compound, system, functional, remark, C-F distance (min.) [angstrom], shortest C-C distance [Å], C-H distance (min.) [angstrom]
gaseous CF3CH2CF3⁻, "doublet, rearranged, anion of: 1,1,1,3,3,3-hexafluoropropane", ωB97X-D3(BJ), the ion is at best metastable, 1.359, 1.443, 1.095